Computed values

When the gas-phase dissociative electron attachment e⁻ + MgCl(SMe) → MgCl⁻ + SMe is calculated with PBE0-D3(BJ)//ωB97X-D3(BJ) (remark: not checked against measurements), the thermochemical threshold energy at 0 K is 1.53 eV.
When the reaction WOBr3* → WBr3* + O* on W(110) is calculated with harmonic transition-state theory on RPBE//rev-vdW-DF2 (remark: a bond is so stretched that an adsorbate may be little more than its pieces; the barrier may be far too high, as the path may not begin at the reactant's lowest pose; no saddle, as the path falls straight to the products; a reactant or product has no intact minimum; further bonds break past the saddle), the log10 of the forward rate constant in s⁻¹ (200 °C) is 6.5, the log10 of the forward rate constant in s⁻¹ (300 °C) is 7.6 and the log10 of the forward rate constant in s⁻¹ (400 °C) is 8.3.
When Cu diffusion along the Σ5(310)[001] STGB in fcc Au is calculated with r2SCAN (remark: this method missed its lab check), the activation energy including any defect formation (along [001]) is 0.66 eV.
When titanium-doped ZrO2 in the polar Pca2_1 phase, Ti on 9.38% of cation sites (zero stress, one Zr29Ti3O64 SQS supercell, coherent switching path through the t-phase) is calculated with LDA (remark: the same calculation in r2SCAN+rVV10 missed its lab check; real films switch at far lower fields), the intrinsic coercive field from the path's steepest slope (forward) is 8.7 MV/cm and the intrinsic coercive field from the path's steepest slope (backward) is 9.9 MV/cm.
When a Cl substitutional on N (ClN) in BN in #216 is calculated with G₀W₀@r2SCAN + r2SCAN relaxation energies (remark: a charge may not be stable; the host's gap may be too narrow; not converged with the cell's size; not checked against measurements), the transition level above valence band (0/-1) is 6.17 eV and the transition level above valence band (-1/-2) is 6.06 eV.
We ran RPBE on Mo2CoB2 in #71 (remark: not checked against measurements) and found that its product ρλ of resistivity and mean free path (constant mean free path, along a) is 10.8 ×10⁻¹⁶ Ω m², its product ρλ of resistivity and mean free path (constant mean free path, along b) is 9.11 ×10⁻¹⁶ Ω m², its product ρλ of resistivity and mean free path (constant mean free path, along c) is 14.5 ×10⁻¹⁶ Ω m² and its product ρλ of resistivity and mean free path (constant mean free path, averaged over directions) is 11.1 ×10⁻¹⁶ Ω m².
When substitutional Ir on the Al site at the 52.2° Σ75 (3 -4 0)/(2 -11 10) asymmetric grain boundary in CsCl-type IrAl (antisites at 5.95 at./nm² in the lowest-energy distribution found) is calculated with LAK + Landauer transport (remark: the same calculation in r2SCAN missed its lab check on pure metals' clean boundaries; may not be converged), the specific resistance is 11.6 fΩ m², the mean electron reflection probability is 76.6 % and the Landauer conductance per area is 0.06582 ×10¹⁵ S/m².
When the reaction SiH3Cl* → SiH2Cl* + H* on Si-terminated tetragonal MoSi2(112) precovered with 14.5 F per nm² (1.24 nm² cell) is calculated with r2SCAN+rVV10//rev-vdW-DF2 (remark: the same calculation in rev-vdW-DF2 missed its lab check on clean surfaces' barriers; the layer has a lower arrangement that the search missed; the surface itself rearranges; the layer rearranges into a higher form than its reference, and a lower one may exist; may include a further rebuilding of the surface), the energy of the transition state relative to the gas-phase reactant is 0.92 eV.
When antipolar orthorhombic (Pbca) Hf0.5Zr0.5O2 with Si on 3.12% of the cation sites and uncompensated vacancies on 1.56% of the O sites (stress-free, one quasi-random Zr16Hf15SiO63 cell) is calculated with LDA (remark: not checked against measurements), the shortest edge of the pseudocubic cell is 4.954 Å, the middle edge of the pseudocubic cell is 4.998 Å and the longest edge of the pseudocubic cell is 5.181 Å.
When the gas-phase reaction Si(CH3)2(N(CH3)2)2 + cyclo[OSiH2OSiH2OSiH2] → Si(CH3)2(N(CH3)2)(OSiH2OSiH2OSiH2N(CH3)2) (second reactant: a molecular model of a siloxane ring of three Si; surface modeled: silica) is calculated with PW6B95-D3(BJ)//ωB97X-D3(BJ) (remark: not checked against measurements), the reaction enthalpy at 298 K is -58.6 kJ/mol.
When gaseous GeH3Me (name: methylgermane) is calculated with PBE0-D3(BJ)//ωB97X-D3(BJ) (remark: not checked against measurements), the vertical ionization energy is 11.14 eV and the adiabatic ionization energy (the cation is in loosely held pieces) is 9.62 eV.
We ran LAK on r2SCAN geometries on an O atom (bonded to 1 In, 1 Ga and 2 Zn; 3.15 Å from the defect) at interstitial H (charge -1; as H on metal; nearest metals Zn at 1.7 Å, Zn at 1.7 Å, Zn at 2.7 Å, In at 2.9 Å and Zn at 3.0 Å) in amorphous mixed oxide of indium, gallium and zinc in the atomic proportions 1:1:2 (remark: such values missed their lab check; a learned potential made the glass; usually not the lowest form at this charge) and found that its quadrupole coupling C_Q of ¹⁷O is -4.10 MHz.
We ran transition-state theory on ωB97M-V//r2SCAN+rVV10 on H2O adsorbed on a full inhibitor layer of (dimethylamino)trimethylsilane (bound by SiMe3(NMe2) + H* → SiC3H9* + C2H7N; 3.4 per nm²) on amorphous TiO2 with 4.1×10¹⁴ OH/cm² (supercell area of 1.46 nm²) (remark: r2SCAN+rVV10 missed its lab check on layers' densities and losses; one patch of a glass that a learned potential made) and found that its Arrhenius activation energy of molecular desorption (250 °C) is 0.32 eV, its log10 of the rate constant of molecular desorption in s⁻¹ (150 °C) is 11.3, its log10 of the rate constant of molecular desorption in s⁻¹ (250 °C) is 12.0, its log10 of the rate constant of molecular desorption in s⁻¹ (350 °C) is 12.5 and its log10 of the rate constant of molecular desorption in s⁻¹ (450 °C) is 12.8.
When a Ta substitutional on Ni (TaNi) in B2 NiAl in #221 is calculated with r2SCAN (remark: not checked against measurements), the relaxation volume is 12.3 Å³, the slope of the formation energy with tensile biaxial strain in the (001) plane is -98 meV/% and the slope of the formation energy with tensile strain under uniaxial stress along [100] is -30 meV/%.
We ran ωB97X-D3(BJ) on the vapor-phase conversion of Nb(CH3O)5 and AlH3 into NbH(CH3O)4 and AlH2(CH3O) by exchange of ligands and found that its reaction entropy at 298 K and 1 bar is 28.0 J/(mol K) and its zero-point contribution to the reaction enthalpy is 5.9 kJ/mol.
We ran ωB97M-V//ωB97X-D3(BJ) on the breakup of the free negative ion NbF5(CO)⁻ into NbF4(CO) and F⁻ fragments (remark: not checked against measurements) and found that its dissociation energy at 0 K is 3.94 eV.
We ran HISS on a Rh substitutional on Zr (RhZr) in monoclinic ZrO2 (net magnetization 1 μB (q = -4), 0 μB (q = -5), metastable geometry for q = -5) (remark: one charge is never the lowest (negative U); it has rearranged away from the named sites; a lower electronic state was found; one vibration describes it poorly; such barriers missed their lab check, and real ones can be far lower) and found that its classical capture barrier from the configuration-coordinate curves (electron capture at charge -4) is 0.45 eV and its Marcus capture barrier (electron capture at charge -4) is 0.33 eV.
We ran r2SCAN+rVV10 on the tetragonal polymorph of ZrO2 (P42/nmc) with 6.25% of its cations replaced by Y, one cation plane normal to the polar phase's b axis being filled before the adjacent one is started, and 1.56% of its O sites left vacant to balance the charge (σ = 0, Zr30Y2O63 supercell) and found that its volume per cation site is 33.72 Å³.
When the gas-phase dissociation 4-FC6H4NH2 → C6H6N (SMILES Nc1cc[c]cc1) + F (parent molecule: 4-fluoroaniline) is calculated with PBE0-D3(BJ)//ωB97X-D3(BJ) (remark: not checked against measurements), the bond dissociation energy at 0 K is 5.36 eV.
When the band of the Ga-Cl stretch of Cl bonded to Ga (mixed with the motion of the slab's own bonds; 3 modes per cell) on GaN(0001), with three Cl for every four top Ga atoms (simulation cell of 1.0 nm²) is calculated with PBEsol (remark: the slab has an unscreened polarization field), the mean length of the stretching bonds is 2.170 Å.
We ran r2SCAN-D4/SMD//B3LYP-D4 on aqueous-phase Si–N bond breaking by NH3 in silicon nitride modeled by the Si(NH2)3-NHSiH3 cluster (3 additional explicit H₂O, etchant at 1 mol L⁻¹, associative reaction path) (remark: this method missed its lab check; in ωB97M-V/SMD it lies below a neighboring minimum, so is no barrier from that side) and found that its Gibbs energy of the second transition state relative to the separated reactants (H transfer, 25 °C) is 79.3 kJ/mol.
When the reaction Si2H6(g) + H* → SiH3* + SiH4(g) (exchange with a surface group; the molecule's Si atom gives one of its own H atoms to the leaving group, and takes the surface's) at a surface Si atom on biaxially strained H-covered Si(001)-(2×1), ε = +3.0% (surface supercell of 2.51 nm²) is calculated with transition-state theory on ωB97M-V//r2SCAN+rVV10 (remark: not checked against measurements), the log10 of the rate constant of crossing the barrier in s⁻¹ (from the adsorbed state, 800 °C) is 4.3 and the log10 of the rate constant of crossing the barrier in s⁻¹ (from the adsorbed state, 1000 °C) is 5.6.
When one C atom filling a single Si vacancy in the top atomic layer of the Si-terminated (021) facet of ZrSi2 (axes c < a < b) is calculated with r2SCAN+rVV10 on rescaled rev-vdW-DF2 geometries (remark: the same calculation in rev-vdW-DF2 missed its lab check on pure metals), the substitution energy (C taken from gaseous CH4 minus 2 H2, Si returned to solid Si) is 2.36 eV and the segregation energy (from the like site 5.6 Å deep, negative if this site is favored) is -0.72 eV.
We ran r2SCAN+rVV10 on the reaction Hf(NMe2)4 → HfC8H24N4(H)* (in which the surface's O-H bond parts, with what it took from the surface in brackets; Hf(NMe2)4 = tetrakis(dimethylamido)hafnium) at a full inhibitor layer of trichloro(propyl)silane (bound by Si(nPr)Cl3 + H* → SiC3H7Cl2* + HCl; 2.5 per nm²), less one molecule per cell, on amorphous HfO2 with 6.7×10¹⁴ OH/cm² (supercell area of 1.19 nm²) (remark: not checked against measurements; one patch of a glass that a learned potential made) and found that its transition-state energy (relative to the separated reactants) is -0.83 eV, its activation barrier (from the adsorbed state) is 0.13 eV and its shift of the transition-state energy by the inhibitor (inhibited less uninhibited surface, each at its best site) is 1.62 eV.